Relaxed structures from a DFT study of Ni on Ga's site at the Ga core of the 90° Shockley partial in GaAs (F-43m)

They can include metastable forms and reference structures, such as a clean host or a free molecule. Learned potentials proposed many of the starting structures, and made any amorphous part.

The defect in the dipole's cell (As288Ga287Ni, net moment 1 μB), relaxed in r2SCAN:
576
Lattice="19.6274 -19.6999 0.0151 21.968 19.6999 -0.0305 0 0 16.0337" pbc="T T T"
As 10.982 -10.252 0.018
As 17.973 -10.249 0.006
Ga 20.294 -9.436 0.004
As 20.324 -6.976 0.007
As 27.201 -6.989 0.002
Ga 22.642 -6.155 0.004
Ga 29.504 -6.2 0.021
Ga 8.599 -6.121 0.012
As 8.511 -3.666 0.012
As 22.76 -3.694 0.003
As 29.561 -3.742 0.013
Ga 18.18 -2.865 0.001
Ga 25.079 -2.863 -0.005
As 18.506 -0.419 -0.005
As 35.452 2.829 -0.001
As 7.638 2.875 -0.001
As 21.135 2.87 -0.002
As 14.368 3.004 0.011
Ga 23.467 3.708 -0.006
Ga 16.646 3.758 0.01
As 30.603 6.106 0.028
As 16.713 6.192 0.011
As 23.58 6.163 -0.002
Ga 12.139 6.99 -0.011
Ga 19.006 6.996 0.001
Ga 25.91 6.977 0
Ga 32.941 6.959 -0.004
As 12.135 9.419 -0.007
As 19.027 9.443 0.003
As 25.948 9.438 -0.004
Ga 14.431 10.21 0.03
Ga 21.325 10.271 -0.007
Ga 28.274 10.262 0.005
As 21.289 12.727 -0.013
As 28.25 12.726 -0.012
Ga 16.69 13.467 -0.01
Ga 23.594 13.553 -0.019
Ga 18.855 16.801 -0.026
Ga 7.905 0.397 0.116
Ga 30.587 3.62 0.083
As 14.406 12.649 0.07
Ga 31.872 -3.014 0.214
Ga 13.883 0.625 0.292
As 32.43 -0.624 0.721
Ga 11.66 0.635 1.355
As 34.726 -0.613 1.736
Ga 12.181 -6.054 1.947
As 12.248 -3.573 1.864
As 28.784 -0.473 1.95
Ga 24.314 0.427 1.934
Ga 39.3 0.433 1.946
As 10.976 2.953 1.915
As 21.998 19.281 1.941
As 16.997 -16.815 2
Ga 19.305 -15.988 2
As 19.181 -13.534 2.004
As 26.047 -13.504 1.99
Ga 14.477 -12.741 2.011
Ga 21.488 -12.719 2
As 14.468 -10.258 2.006
As 21.444 -10.263 2.004
As 28.305 -10.247 1.995
Ga 30.615 -9.503 2.007
Ga 9.819 -9.39 2.026
Ga 16.804 -9.43 2.012
Ga 23.747 -9.442 2.002
As 30.606 -7.076 2.011
As 16.838 -6.961 2.018
As 23.77 -6.987 2.005
As 9.832 -6.9 2.013
Ga 19.176 -6.151 2.013
Ga 26.072 -6.173 2.003
As 5.028 -3.674 2.018
As 19.298 -3.689 2.018
As 26.162 -3.716 2
Ga 35.107 -3.033 2.005
Ga 21.637 -2.86 2.004
Ga 28.466 -2.931 2.014
Ga 14.687 -2.809 1.986
As 21.957 -0.41 1.986
Ga 4.647 0.421 2.05
Ga 17.497 0.412 2.04
As 4.243 2.869 1.993
As 17.718 2.87 2.012
As 24.632 2.873 1.988
Ga 34.161 3.576 2.004
Ga 20.019 3.7 2.009
Ga 27.006 3.671 1.997
Ga 6.494 3.757 1.964
Ga 13.219 3.832 1.984
As 27.087 6.14 1.999
As 34.105 6.076 1.991
As 13.275 6.249 2.011
As 20.128 6.155 2.006
Ga 29.436 6.945 2.038
Ga 8.7 7.024 1.959
Ga 15.579 6.991 2.016
Ga 22.435 6.989 2.003
As 15.585 9.426 2.029
As 22.473 9.447 2
As 29.464 9.432 2.01
Ga 17.874 10.245 2.009
Ga 24.787 10.272 1.998
As 17.837 12.693 2.005
As 24.763 12.732 1.991
Ga 20.122 13.529 1.992
Ga 27.081 13.567 1.996
As 20.015 15.983 1.977
Ga 22.297 16.822 1.968
Ga 32.891 -6.299 2.116
Ga 7.348 -2.803 2.059
As 15.21 -0.4 2.074
As 31.71 2.773 2.136
As 32.855 -3.868 2.239
As 7.013 -0.355 2.226
Ga 31.031 0.399 2.451
As 11.763 -0.361 3.656
Ga 11.19 -2.751 3.918
As 38.093 -0.425 3.894
Ga 27.637 0.406 3.905
Ga 35.706 0.418 3.869
Ga 9.856 3.812 3.937
As 9.846 6.242 3.95
As 20.443 -16.825 4.01
Ga 22.735 -15.996 4.013
As 15.684 -13.54 4.01
As 22.621 -13.545 4.01
Ga 18.009 -12.718 4.009
Ga 24.911 -12.721 4.009
As 10.984 -10.263 4.024
As 17.975 -10.257 4.011
As 24.866 -10.276 4.01
Ga 27.158 -9.472 4.003
Ga 13.307 -9.388 4.005
Ga 20.296 -9.442 4.01
As 20.326 -6.983 4.012
As 27.156 -7.039 4.009
As 13.325 -6.9 3.987
Ga 29.466 -6.331 4.014
Ga 22.641 -6.159 4.01
Ga 15.681 -6.109 4.024
Ga 8.676 -6.005 4.023
As 29.458 -3.916 4.002
As 36.241 -3.764 4.028
As 22.754 -3.701 4.007
As 15.777 -3.642 4.038
As 8.702 -3.499 4.025
Ga 3.785 -2.881 4.008
Ga 25.068 -2.875 4.001
Ga 18.157 -2.849 4.024
As 3.433 -0.428 3.991
As 25.334 -0.421 3.978
Ga 1.124 0.42 3.978
Ga 20.864 0.42 4.03
As 28.145 2.829 4.025
As 14.289 2.871 3.967
As 21.153 2.871 4.009
As 35.425 2.86 3.99
As 7.576 3.002 3.99
Ga 16.581 3.685 4.009
Ga 23.484 3.703 3.999
Ga 37.766 3.702 3.97
As 16.683 6.14 4.017
As 23.595 6.165 4.001
Ga 32.943 6.945 4.005
Ga 12.137 7.022 4.011
Ga 18.981 6.962 4.009
Ga 25.925 6.988 4.001
As 12.13 9.449 4.014
As 19.012 9.415 4.008
As 25.97 9.457 3.998
Ga 14.44 10.198 4.041
Ga 21.309 10.251 4.004
Ga 28.302 10.3 4.006
As 21.272 12.706 3.997
As 28.308 12.783 3.994
Ga 16.691 13.485 4.017
Ga 23.573 13.532 3.991
As 23.456 15.985 3.979
Ga 18.857 16.821 3.973
As 18.515 -0.405 4.087
Ga 14.057 0.397 4.064
Ga 30.57 3.612 4.131
As 30.597 6.098 4.07
As 14.424 12.627 4.079
Ga 31.668 -3.041 4.242
Ga 8.07 0.614 4.282
As 31.151 -0.637 4.77
Ga 10.301 0.605 5.329
As 28.847 -0.621 5.763
As 34.786 -0.477 5.919
Ga 39.251 0.421 5.918
As 10.942 2.925 5.91
As 21.97 19.284 5.947
As 16.966 -16.823 6.011
Ga 19.281 -15.996 6.016
As 19.167 -13.54 6.019
As 26.046 -13.506 6.025
Ga 14.515 -12.699 6.016
Ga 21.476 -12.725 6.019
As 21.434 -10.269 6.019
As 28.308 -10.254 6.005
As 14.487 -10.231 6.007
Ga 23.738 -9.453 6.018
Ga 30.609 -9.479 6.033
Ga 9.819 -9.394 6.027
Ga 16.82 -9.421 6.016
As 16.852 -6.96 6.016
As 23.756 -7 6.018
As 30.604 -7.05 6.04
As 9.828 -6.904 6.025
Ga 19.187 -6.151 6.018
Ga 26.058 -6.202 6.016
Ga 12.173 -6.051 6.009
As 26.123 -3.755 6.014
As 4.998 -3.704 6.004
As 19.308 -3.694 6.019
As 12.225 -3.564 6.01
Ga 28.423 -3.026 5.988
Ga 21.645 -2.865 6.016
Ga 35.082 -2.941 6.015
Ga 7.303 -2.814 6.001
As 21.967 -0.416 6.033
Ga 4.463 0.41 6.024
Ga 24.29 0.438 6.006
As 4.236 2.874 6.003
As 17.694 2.864 6.019
As 24.614 2.882 6.013
Ga 13.231 3.715 5.977
Ga 20.01 3.686 6.01
Ga 26.972 3.698 6.003
Ga 34.242 3.691 6.033
Ga 6.5 3.754 6.019
As 20.122 6.146 6.012
As 13.257 6.164 5.996
As 27.076 6.159 6.013
As 34.16 6.153 6.007
Ga 8.706 7.009 5.967
Ga 15.554 6.96 6.022
Ga 22.432 6.975 6.006
Ga 29.42 6.972 6.046
As 15.574 9.402 6.041
As 22.468 9.433 6.006
As 29.457 9.448 6.019
Ga 17.868 10.221 6.013
Ga 24.783 10.256 6.002
As 17.839 12.667 6.009
As 24.75 12.714 5.994
Ga 20.116 13.528 5.999
Ga 27.066 13.544 5.99
As 20.005 15.986 5.984
Ga 22.286 16.824 5.981
Ga 32.9 -6.288 6.093
Ga 14.634 -2.78 6.064
As 6.738 -0.408 6.059
Ga 17.312 0.42 6.085
As 31.912 2.826 6.149
As 32.869 -3.853 6.171
As 14.919 -0.331 6.218
Ga 32.556 0.444 6.454
As 10.161 -0.393 7.62
Ga 10.807 -2.77 7.913
As 25.498 -0.42 7.943
Ga 27.892 0.419 7.899
Ga 35.936 0.392 7.88
Ga 9.86 3.777 7.916
As 20.444 -16.826 8.02
Ga 22.742 -16.001 8.027
As 15.685 -13.53 8.025
As 22.631 -13.544 8.022
Ga 18.008 -12.71 8.026
Ga 24.92 -12.705 8.032
As 10.983 -10.254 8.034
As 24.885 -10.254 8.025
As 17.972 -10.249 8.025
Ga 13.314 -9.408 8.016
Ga 20.293 -9.435 8.024
Ga 27.183 -9.439 8.011
As 20.324 -6.976 8.027
As 27.201 -6.99 8.02
As 13.349 -6.932 7.998
Ga 22.642 -6.155 8.024
Ga 29.504 -6.201 8.038
Ga 8.593 -6.114 8.027
Ga 15.698 -6.133 8.024
As 36.23 -3.793 8.003
As 8.498 -3.659 8.023
As 15.815 -3.676 8.028
As 22.76 -3.694 8.023
As 29.562 -3.743 8.03
Ga 3.804 -2.868 8.016
Ga 18.175 -2.866 8.029
Ga 25.079 -2.863 8.014
As 38.233 -0.435 7.96
Ga 1.103 0.414 8.018
Ga 20.821 0.42 8.019
As 35.451 2.827 8.017
As 7.629 2.865 7.989
As 21.13 2.868 8.021
As 28.184 2.857 7.983
As 14.355 2.992 8.013
Ga 16.635 3.747 8.021
Ga 23.464 3.706 8.015
Ga 37.764 3.712 8.001
As 30.603 6.105 8.045
As 9.838 6.21 7.963
As 16.707 6.183 8.026
As 23.578 6.161 8.016
Ga 12.135 6.983 7.993
Ga 19.001 6.989 8.017
Ga 25.909 6.975 8.018
Ga 32.942 6.958 8.012
As 12.133 9.414 8.006
As 19.022 9.436 8.02
As 25.946 9.435 8.013
Ga 14.429 10.207 8.045
Ga 21.318 10.263 8.01
Ga 28.272 10.26 8.023
As 21.279 12.717 8.004
As 28.246 12.723 8.003
Ga 16.689 13.465 8.007
Ga 23.581 13.541 7.999
As 23.469 15.995 7.985
Ga 18.852 16.8 7.993
As 3.435 -0.421 8.058
As 18.488 -0.419 8.051
Ga 7.865 0.378 8.053
Ga 30.588 3.62 8.1
As 14.404 12.646 8.086
Ga 31.873 -3.014 8.231
Ga 13.846 0.615 8.298
As 32.433 -0.624 8.737
Ga 11.577 0.641 9.292
As 34.726 -0.615 9.755
As 12.212 -3.543 9.892
As 10.98 2.967 9.9
As 16.992 -16.815 10.023
Ga 19.3 -15.987 10.026
As 26.063 -13.553 10.019
As 19.178 -13.535 10.026
Ga 14.476 -12.742 10.03
Ga 21.486 -12.719 10.025
As 14.468 -10.259 10.025
As 21.444 -10.263 10.024
As 28.307 -10.262 10.009
Ga 30.615 -9.51 10.021
Ga 9.819 -9.392 10.04
Ga 16.804 -9.431 10.032
Ga 23.747 -9.441 10.026
As 30.606 -7.082 10.027
As 16.838 -6.962 10.04
As 23.771 -6.986 10.025
As 9.828 -6.903 10.023
Ga 19.176 -6.153 10.032
Ga 26.073 -6.175 10.021
Ga 12.169 -6.034 9.968
As 5.019 -3.674 10.026
As 19.298 -3.692 10.04
As 26.164 -3.717 10.017
Ga 35.107 -3.034 10.023
Ga 21.636 -2.861 10.024
Ga 28.468 -2.932 10.03
Ga 7.322 -2.757 10.045
Ga 14.652 -2.807 10.012
As 28.788 -0.474 9.965
As 21.958 -0.411 10.009
Ga 4.654 0.406 10.031
Ga 24.315 0.427 9.954
Ga 39.286 0.432 9.984
As 4.268 2.861 10.005
As 17.695 2.865 10.033
As 24.631 2.873 10.007
Ga 34.16 3.575 10.022
Ga 6.554 3.688 10.025
Ga 20.005 3.694 10.028
Ga 27.006 3.67 10.015
Ga 13.217 3.84 9.979
As 20.12 6.15 10.024
As 27.087 6.139 10.016
As 34.104 6.075 10.008
As 13.272 6.253 10.019
Ga 8.703 7.006 9.967
Ga 15.577 6.991 10.03
Ga 22.429 6.984 10.021
As 15.583 9.425 10.044
As 22.469 9.442 10.017
As 29.463 9.43 10.027
Ga 17.873 10.243 10.026
Ga 24.784 10.27 10.015
As 17.834 12.691 10.023
As 24.759 12.729 10.006
Ga 20.119 13.526 10.011
Ga 27.077 13.568 10.008
As 20.01 15.98 9.997
Ga 22.291 16.818 9.991
As 21.976 19.276 9.996
Ga 32.89 -6.302 10.133
As 15.104 -0.389 10.137
Ga 17.423 0.412 10.083
Ga 29.436 6.944 10.055
As 7.025 -0.31 10.211
As 31.71 2.773 10.153
As 32.854 -3.87 10.256
Ga 31.033 0.398 10.467
As 11.46 -0.293 11.67
Ga 11.103 -2.731 11.936
As 38.084 -0.428 11.925
Ga 27.641 0.406 11.92
Ga 35.7 0.417 11.893
Ga 9.876 3.798 11.939
As 20.46 -16.824 12.026
Ga 22.759 -16.004 12.021
As 22.632 -13.551 12.026
As 15.682 -13.541 12.028
Ga 18.007 -12.718 12.027
Ga 24.927 -12.737 12.023
As 10.982 -10.262 12.039
As 17.974 -10.259 12.029
As 24.872 -10.287 12.026
Ga 27.162 -9.479 12.017
Ga 13.304 -9.384 12.02
Ga 20.295 -9.443 12.028
As 20.328 -6.985 12.029
As 27.158 -7.045 12.024
As 13.32 -6.893 12.001
Ga 29.467 -6.334 12.03
Ga 22.641 -6.158 12.026
Ga 15.677 -6.107 12.041
Ga 8.665 -6.021 12.029
As 29.459 -3.919 12.019
As 36.24 -3.766 12.047
As 22.757 -3.701 12.023
As 8.666 -3.527 12.012
Ga 3.798 -2.873 12.023
Ga 18.148 -2.851 12.04
Ga 25.071 -2.876 12.017
As 3.483 -0.421 12.011
As 25.34 -0.422 11.992
Ga 1.159 0.422 12.006
Ga 20.85 0.419 12.044
As 7.679 2.812 12.005
As 28.147 2.829 12.041
As 14.251 2.886 11.985
As 21.145 2.87 12.025
As 35.423 2.86 12.009
Ga 16.562 3.681 12.03
Ga 23.479 3.702 12.015
Ga 37.763 3.701 11.99
As 16.672 6.138 12.035
As 9.848 6.23 11.963
As 23.592 6.163 12.018
Ga 32.943 6.946 12.022
Ga 12.137 7.016 12.026
Ga 18.974 6.96 12.026
Ga 25.922 6.987 12.018
As 12.129 9.444 12.03
As 19.011 9.413 12.025
As 25.967 9.456 12.015
Ga 21.308 10.252 12.021
Ga 28.297 10.297 12.022
As 21.276 12.708 12.014
As 28.301 12.778 12.006
Ga 16.69 13.483 12.035
Ga 23.578 13.536 12.008
As 23.467 15.989 11.996
Ga 18.856 16.82 11.993
As 15.765 -3.64 12.054
As 18.493 -0.406 12.101
Ga 13.865 0.434 12.097
Ga 30.57 3.612 12.148
As 30.597 6.098 12.087
Ga 14.439 10.195 12.057
As 14.423 12.625 12.097
Ni 8.112 0.506 12.165
Ga 31.668 -3.042 12.259
As 31.151 -0.638 12.786
Ga 10.135 0.684 13.544
As 28.848 -0.622 13.779
As 34.779 -0.478 13.939
Ga 39.265 0.423 13.937
As 16.973 -16.822 14.026
Ga 19.29 -15.997 14.026
As 19.17 -13.542 14.033
As 26.07 -13.545 14.025
Ga 14.513 -12.699 14.032
Ga 21.481 -12.729 14.029
As 21.436 -10.271 14.034
As 28.311 -10.258 14.021
As 14.486 -10.231 14.02
Ga 23.739 -9.451 14.026
Ga 9.818 -9.394 14.043
Ga 16.819 -9.423 14.031
As 16.853 -6.963 14.028
As 23.756 -6.999 14.032
As 9.824 -6.905 14.037
Ga 19.187 -6.153 14.032
Ga 26.059 -6.204 14.03
Ga 12.166 -6.043 14.02
As 26.125 -3.757 14.03
As 5.032 -3.673 14.019
As 19.31 -3.697 14.029
As 12.202 -3.552 14.009
Ga 28.423 -3.027 14.004
Ga 21.646 -2.866 14.029
Ga 35.08 -2.942 14.033
Ga 7.355 -2.795 14.011
As 21.974 -0.418 14.036
As 7.013 -0.337 14.014
Ga 4.643 0.424 13.979
Ga 24.295 0.438 14.016
As 4.283 2.873 14.003
As 17.684 2.865 14.035
As 24.615 2.882 14.026
As 10.93 2.974 13.962
Ga 6.572 3.699 13.989
Ga 13.238 3.724 14.017
Ga 20.004 3.687 14.025
Ga 26.973 3.699 14.018
As 20.121 6.148 14.028
As 13.253 6.171 14.021
As 27.076 6.159 14.029
As 34.158 6.154 14.024
Ga 8.714 7.004 13.982
Ga 15.553 6.962 14.042
Ga 22.433 6.98 14.022
As 22.473 9.44 14.022
As 29.457 9.449 14.035
Ga 17.87 10.223 14.03
Ga 24.789 10.266 14.019
As 17.842 12.669 14.026
As 24.765 12.729 14.01
Ga 20.121 13.532 14.016
Ga 27.084 13.565 14.007
As 20.014 15.99 14.001
Ga 22.299 16.827 13.998
As 21.994 19.286 13.966
Ga 30.611 -9.482 14.05
As 30.604 -7.052 14.057
Ga 32.899 -6.289 14.11
Ga 14.613 -2.774 14.073
Ga 17.276 0.422 14.085
Ga 34.24 3.692 14.051
Ga 29.42 6.972 14.063
As 15.575 9.404 14.059
As 32.868 -3.855 14.189
As 14.86 -0.318 14.207
As 31.911 2.826 14.166
Ga 32.552 0.444 14.473
As 10.19 -0.404 15.779
Ga 10.824 -2.796 15.948
Ga 27.892 0.419 15.915
Ga 35.935 0.393 15.893
As 20.459 -16.827 16.026
Ga 22.756 -16.006 16.021
As 15.686 -13.529 16.039
As 22.638 -13.548 16.03
Ga 18.01 -12.71 16.039
Ga 24.925 -12.702 16.016
As 24.886 -10.252 16.027
Ga 13.315 -9.411 16.028
Ga 27.184 -9.438 16.024
As 13.35 -6.937 16.003
Ga 15.699 -6.134 16.033
As 36.232 -3.791 16.019
As 15.819 -3.676 16.025
Ga 3.835 -2.857 16.031
As 3.553 -0.399 16.029
As 25.497 -0.42 15.957
As 38.233 -0.435 15.97
Ga 1.176 0.418 16.008
Ga 20.834 0.421 16.016
As 28.183 2.857 15.999
Ga 37.767 3.713 16.014
Ga 9.864 3.804 15.979
As 9.838 6.23 15.995
As 23.493 16.01 16.002
